First-principles data

formula  symmetry  case  functional  remark  result
a bilayer of BiTeI (Te-Bi-I from the bottom) midway between AbC AcB and AbC BaC stacking  -  sites lettered from the bottom, anions in capitals  rev-vdW-DF2  not checked against measurements; sensitive to the choice of valence shells  energy relative to AbC AcB stacking 19.78 meV per unit cell; interlayer spacing between the facing atomic planes 3.355 Å
interstitial H at the Σ5 (310)[001] symmetric tilt grain boundary in rock-salt TiN  -  one solute atom per 0.57 nm²  r2SCAN  not checked against measurements  segregation energy from an interstitial site in bulk TiN (negative if bound) (most stable site) -2.56 eV
monoclinic HfO2  P21/c  In on Hf's site next to Lu on Hf's site, net spin 1 μB at charge -1 and 0 μB at charge -2, in a metastable form at charge -1  DD-r2SCAN  one charge is never the lowest (negative U); the pair isn't bound at some charges  transition level above valence band (-1/-2) 1.17 eV; transition level below conduction band (-1/-2) 5.41 eV
the aqueous cleavage of the Si-N bond of SiCl(OH)2-NHSiH3 (a cluster model of nitride with leftover Cl) by HF with HCl  -  3 further explicit waters, etchant at 1 mol/L, its parts already together, associative path  ωB97M-V/SMD//B3LYP-D4  this method missed its lab check; the change with temperature is unreliable; ωB97M-V's Si-N barriers are far below those from measured etch rates  Gibbs energy barrier at 80 °C (largest rise from the reactants or any minimum reached first) 50.3 kJ/mol; log10 of the Eyring rate per bond in s⁻¹ (80 °C, 1 mol/L of preassociated etchant) 5.4
4-atom Re nucleus on a Rh(111) substrate  -  lowest heaped or upright form  PBEsol  -  shortest Re-Re distance within the cluster 2.40 Å; shortest distance to a surface Rh atom 2.44 Å; net Bader charge on the cluster 0.94 e; net Hirshfeld spin moment on the cluster 0.0 μB; adhesion energy against the free cluster frozen in this shape (positive if bound) 14.10 eV
breaking of the silicon–silicon bond in SiH(OH)2-SiH3 (a molecular model of silicon) by the F⁻ anion with the NH4⁺ cation in water  -  3 further explicit waters, etchant at 1 mol/L, its parts already together, associative path  r2SCAN-D4/SMD//B3LYP-D4  this method missed its lab check; in ωB97M-V/SMD it lies below a neighboring minimum, so is no barrier from that side  Gibbs energy of the third transition state relative to the separated reactants (H transfer, 25 °C) 16.2 kJ/mol
amorphous oxide with a metal composition of In:Ga:Zn = 10:1:1  -  In atom (bonded to 5 O; 3.62 Å from the defect) at an O vacancy with one H 2.7 Å away (charge -1; as H on metal; the missing O was bonded to 3 In; the metals nearest to the vacant site are Ga at 1.6 Å, In at 2.1 Å, In at 2.1 Å, In at 2.2 Å and In at 3.9 Å)  r2SCAN  not checked against measurements; a learned potential made the glass; it may ionize in a larger cell; metals trap two of the electrons, and in HSE06 such forms are almost never as stable as charge +1; without the cell's charged background, about 0.2 eV higher per unit of positive charge; with the core hole its sign may differ  initial-state In 1s binding-energy shift (relative to its element's mean in the defect-free film) -0.07 eV; initial-state In 1s binding-energy shift (relative to the same atom without the defect) -0.03 eV
aqueous cleavage of the Si-Si bond of Si(OH)F-Si on an edge of a ten-atom silicon cage capped with H, as on a (100) face (a cluster model of silicon), by water (helped by H3PO4)  -  3 further explicit waters, etchant at 1 mol/L, associative path  LC-ωPBE-D3(BJ)/SMD//B3LYP-D4  this method missed its lab check; in ωB97M-V/SMD it lies below a neighboring minimum, so is no barrier from that side  Gibbs energy of the first transition state relative to the separated reactants (Si-O forms and H transfer, 25 °C) 70.2 kJ/mol
hydroxylated bixbyite In2O3(111), with 3.4 bridging OH per nm²  -  C atom (bonded to H and 2 O, and to O of the surface) of intact adsorbed HCOOH, coverage 0.56 per nm²  r2SCAN ΔSCF on r2SCAN+rVV10 geometries  at best metastable, as a reacted form is lower  core-level C 1s binding energy (from the vacuum level of the adsorbate-free surface, calibrated to one measured line) 292.91 eV
Si(100)-(2×1), with one H on each dimer atom  -  band of the antisymmetric B-H stretch of BH2 bonded to B (one mode per cell) at the reacting site after the step Si-H* + B2H6 → Si-B2H5* + H2, 1.2 nm² cell  rev-vdW-DF2  not checked against measurements; the product may have lower forms  infrared intensity (per cell, field normal to the surface) 44 km/mol
Ge atom occupying an Ta site in amorphous Ru37Ta37N26  -  mean over sites  RPBE on r2SCAN geometries  not checked against measurements; a learned potential made the glass; only 2 sites gave a value  substitution energy (against bulk Ge and bulk Ta) 2.01 eV
wurtzite GaN  P63mc  Li on Ga's site next to Mn on Ga's site, charge 0, spin 1, about Cs symmetry, nucleus: Mn with 4 N at 1.71 to 1.84 Å, part of the defect and with the most spin  HSE06  not checked against measurements; the sign means little, as η is near 1  quadrupole coupling eQVzz/h of ⁵⁵Mn 18.0 MHz; field-gradient asymmetry η 0.90
titanium monocarbide (TiC)  Fm-3m, cubic  F_i, F takes a site of C and pushes that atom out, under 1 bar each of HF and H2, if no compound forms  PBEsol on rescaled r2SCAN geometries  not checked against measurements  log10 of the solubility in F atoms per host atom (100 °C) -30.1; log10 of the solubility in F atoms per host atom (400 °C) -18.5; log10 of the solubility in F atoms per host atom (800 °C) -13.0
antiparallel bilayer of CdI2-type ZnBr2 sliding from AbC AcB to AbC BaC stacking  -  sites lettered from the bottom, anions in capitals  r2SCAN+rVV10  this method missed its lab check; rough, as the fitted sliding curve is poor  width of a shear domain wall (Frenkel-Kontorova model) 3.25 nm
hexagonal boron nitride  -  Mg_B–C_B pair, at the measured lattice, charge +1, spin 1/2, about C1 symmetry, nucleus: B with 3 N at 1.42 to 1.44 Å, 1.42 Å from the atom with the most spin  HSE06  in a test radical the isotropic part was over 25% off the all-electron value  isotropic ¹¹B hyperfine coupling a -15.9 MHz; axial ¹¹B hyperfine coupling b (A∥ = a + 2b) 3.61 MHz
ruthenium metal (Ru)  P63/mmc, hexagonal  in tension along [2-1-13], other stresses relaxed  RPBE  past the first instability in r2SCAN  true tensile stress (at 7.5% tensile strain) 25.4 GPa; true tensile stress (at 8.8% tensile strain) 27.1 GPa; true tensile stress (at 10% tensile strain) 28.3 GPa; true tensile stress (at 11.1% tensile strain) 28.5 GPa; true tensile stress (at 12.5% tensile strain) 28.1 GPa; true tensile stress (at 15% tensile strain) 22.9 GPa
CH3 on Al3Ti(110) with Al termination and an Cl precoverage of 10.0 per nm²  -  1.4 nm² cell  r2SCAN+rVV10//rev-vdW-DF2  the same calculation in rev-vdW-DF2 missed its lab check on clean surfaces; the surface itself rearranges; the layer rearranges into a lower form than its reference; an adsorbed state may be short-lived; may include a further rebuilding of the surface  adsorption energy (negative if bound) -0.98 eV; change in adsorption energy from the clean surface (positive if weaker) 0.78 eV
amorphous indium gallium oxide with an atomic In:Ga ratio of 1:2  -  O atom (of a hydroxyl; neighbours Ga at 2.00 Å (which has 5 O), In at 2.19 Å (5 O), In at 2.40 Å (6 O); H at 0.986 Å; 0.99 Å from the defect) at interstitial H (charge +1; as a hydroxyl; nearest metals Ga at 2.5 Å, In at 2.6 Å, Ga at 2.6 Å, In at 2.7 Å and In at 2.9 Å), 1 eV broadening, energy scale calibrated to ZnO's measured peak  r2SCAN with a full core hole  such values missed their lab check; a learned potential made the glass  onset of the O K-edge absorption (where the cross-section reaches 0.25 Mb) 533.66 eV; centroid of the O K-edge absorption (over 528 to 548 eV) 539.44 eV; peak energy of the O K-edge absorption (1st of 2 peaks) 535.1 eV; peak energy of the O K-edge absorption (2nd of 2 peaks) 537.7 eV
4H polytype of SiC (P6₃mc) in which beryllium occupies 1.56% of the carbon sites (7.6×10²⁰ dopants per cm³)  -  periodic array of neutral dopants, site beside 4 Si (quasi-cubic), at the undoped r2SCAN lattice, site symmetry 3m, no spin-orbit coupling  HSE06 on r2SCAN geometries  not checked against measurements; another form is close in energy, and other methods may prefer it; the valence band edge is ill-defined  theoretical mean energy of the lowest minority-spin Be p level in the gap (above the valence band edge) 0.82 eV; theoretical bottom of the lowest minority-spin Be p level in the gap (above the valence band edge) 0.79 eV; theoretical top of the lowest minority-spin Be p level in the gap (above the valence band edge) 0.83 eV; filling of the lowest minority-spin Be p level in the gap 100 %; share on Be of the lowest minority-spin Be p level in the gap 28 %
clean C54-TiSi2(001)  -  C atom (bonded to 3 H, and to Si of the surface) of intact adsorbed CH3, coverage 0.64 per nm²  RPBE ΔSCF on r2SCAN+rVV10 geometries  not checked against measurements; the thin slab distorts; the surface is metastable, as it has a lower form  core-level C 1s binding-energy shift (relative to C bonded to 4 H in gaseous CH4, after adding the adsorbate-free surface's work function) -2.86 eV
Al3Ni2  P-3m1, trigonal  migration of the helium interstitial  r2SCAN  not checked against measurements  migration barrier for diffusion within the (001) plane (without zero-point energy) 2.41 eV; migration barrier for diffusion within the (001) plane (with zero-point energy) 2.36 eV
(0001) surface of β-Si3N4 bearing 6.0 NH2 and 6.0 NH per square nanometer  -  band of the bend of NH bonded to two Si (the higher in wavenumber of 2 such; 2 modes per cell) at the reacting site before the step N-H* + MoF6 → N-MoF5* + HF, 1.5 nm² cell  rev-vdW-DF2  not checked against measurements; other bonds also changed, which the equation doesn't show  infrared intensity (per cell, field normal to the surface) 25 km/mol
fluorinated anatase TiO2 (101) surface bearing 5.2 terminal F/nm² and 5.2 bridging F/nm², after 3.4 O/nm² were each substituted by 2 F  -  removal of one surface atom as TiF4(g), 1.16 nm² cell  HSE06//r2SCAN+rVV10  not checked against measurements; a rebuilt layer, which a real surface needn't reach; an upper bound  removal energy (at the easiest site found, with any ligands taken from the surface) 1.16 eV
the reaction MoF5* + H* → MoF4* + HF* on Mo/Si-terminated tetragonal MoSi2(110)  -  -  r2SCAN+rVV10//rev-vdW-DF2  this method puts whole depositions too far uphill  reaction energy (each species adsorbed separately) 0.28 eV